Computed values

Calculations on NiMn4InSe8 (F-43m, no. 216) with optB88-vdW yield a magnetic moment of 0.9 μ_B/atom.
Calculations on PtPd2CoS6 (R-3, no. 148) (with the lattice vectors of CoPd2PtSe6) with HISS yield a mean density of states in a window of roughly ±0.2 eV centred on E_F of 0.344 states/eV per atom.
With DD-r2SCANH, we obtain for CoNaCs2C6N6 (Fm-3m, no. 225) (biaxially strained by +2.4% in the (001) plane) a computed bandgap energy of 9.7 eV.
Calculations on In4Ga2Se5S (P3m1) (+2.4% uniaxial strain along [1-100]) with HSE06+D3 yield an average volume per atom of 28 Å^3/atom.
Calculations on FeZnPb2O6 (R3) (+3% uniaxial strain along [0001]) with HSE06 yield a computed bandgap energy of 0.0 eV.
Calculations on Cu2MgSiTe4 (I-42m, no. 121) with PET-OMat-S+D3(BJ) (machine-learned potential) yield an enthalpy of formation of -0.2 eV per atom.
Calculations on GaCuMg2Se4 (Aem2, no. 39) with PBEsol yield an average volume per atom of 24 Å^3/atom.
With HSE12, we obtain for Hf2FeIn (P4/mmm) a mean density of states in a window of roughly ±0.2 eV centred on E_F of 0.450 states/eV per atom.
With PET-MAD-S 1.6 (machine-learned potential), we obtain for SrPb3Po4 (Pm-3m) (remark: without LO-TO splitting) a highest Γ-point phonon frequency of 122 cm-1.
Calculations on ordered Mg0.2Cd0.4Hg0.4S (R3m, no. 160) (at p = 8 GPa) with HSE06 yield a computed bandgap energy of 1.6 eV.
With r²SCAN, we obtain for NiCu4Pt2Rh (I4/mmm, no. 139) (biaxially strained by -0.5% in the (001) plane) a mean density of states in a window of roughly ±0.2 eV centred on E_F of 1.278 states/eV per atom, an E(ε) − E(0) of 0.277 meV/atom and an average in-plane stress (tensile positive) of -0.825 GPa.
With r2SCAN+rVV10, we obtain for Sn3O4 (P21/c) (-1.5% uniaxial strain along [001]) a cell length a of 8.156 Å, a lattice constant b of 4.896 Å, a lattice parameter c of 5.676 Å, a density ρ of 6.184 g/cm3, a mean nearest-neighbour (NN) spacing of 2.066 Å and a shortest bond length from O to its first coordination sphere of 2.060 Å.
With r²SCAN, we obtain for VRu3 (I4/mmm) an average volume per atom of 14 Å^3/atom.
With r²SCAN, we obtain for GaNiSe2 (P-4m2, no. 115) an enthalpy of formation of -0.4 eV per atom.
Calculations on Ce2MnIr4As3 (P-4m2) with LDA+U (remark: not the ground state) yield a mean density of states in a window of roughly ±0.2 eV centred on E_F of 1.099 states/eV per atom, a spin polarization ratio near the Fermi energy of 24.55 % and a maximum atom-resolved spin moment of 2.356 μ_B.
Calculations on Al2Co2RhIrTi2 (P-4m2, no. 115) with r²SCAN yield a magnetic moment of 0.2 μ_B/atom.